Relaxed structures from a DFT study of gaseous IrCp(NCMe); name: (acetonitrile)(cyclopentadienyl)iridium

They can include metastable forms and fragments. An ion may have rearranged or come apart. Learned potentials proposed many of the starting structures.

The neutral form of IrCp(NCMe) (7 C, 8 H, 1 Ir and 1 N atoms, singlet), relaxed in ωB97X-D3(BJ):
17
pbc="F F F"
Ir 0.043 0.156 -0.366
C 2.212 -0.272 -0.779
C 1.612 -1.219 0.146
C 1.259 -0.536 1.349
C 1.463 0.852 1.089
C 2.118 1.001 -0.2
H 2.598 -0.509 -1.769
H 1.527 -2.292 -0.025
H 0.838 -0.977 2.25
H 1.243 1.668 1.777
H 2.418 1.944 -0.654
C -3.266 -0.117 -0.213
C -1.867 0.151 -0.645
N -1.33 0.65 -1.682
H -3.924 -0.274 -1.081
H -3.31 -0.985 0.458
H -3.632 0.76 0.346

The cation of IrCp(NCMe) (7 C, 8 H, 1 Ir and 1 N atoms, charge +1, doublet), relaxed in ωB97X-D3(BJ):
17
pbc="F F F"
Ir 0.379 -0.79 0.008
C 2.562 -0.443 -0.179
C 2.29 -1.443 0.814
C 1.544 -0.861 1.891
C 1.207 0.467 1.494
C 1.851 0.73 0.202
H 3.141 -0.582 -1.091
H 2.646 -2.473 0.781
H 1.227 -1.364 2.804
H 0.626 1.186 2.071
H 1.824 1.675 -0.341
C -3.649 0.814 -1.582
C -2.373 0.325 -1.074
N -1.369 -0.056 -0.673
H -3.641 0.786 -2.682
H -4.462 0.179 -1.202
H -3.802 1.849 -1.242

The anion of IrCp(NCMe) (7 C, 8 H, 1 Ir and 1 N atoms, charge -1, doublet), relaxed in ωB97X-D3(BJ):
17
pbc="F F F"
Ir 0.039 0.188 -0.388
C 2.29 0.64 0.024
C 1.869 -0.493 0.788
C 0.841 -0.063 1.693
C 0.64 1.343 1.484
C 1.531 1.771 0.451
H 3.05 0.637 -0.759
H 2.271 -1.503 0.709
H 0.351 -0.677 2.449
H -0.06 1.977 2.028
H 1.612 2.783 0.054
C -2.746 -1.397 -1.281
C -1.52 -0.532 -1.295
N -0.997 0.197 -2.174
H -3.274 -1.372 -2.251
H -2.466 -2.437 -1.046
H -3.431 -1.06 -0.486

The anion of Ir(NCMe) (2 C, 3 H, 1 Ir and 1 N atoms, charge -1, triplet), relaxed in ωB97X-D3(BJ):
7
pbc="F F F"
Ir 0.272 1.219 -2.089
C -0.335 -0.182 0.734
C 0.338 0.061 -0.574
N 1.267 -0.411 -1.248
H -1.396 -0.375 0.564
H -0.259 0.716 1.351
H 0.113 -1.029 1.263
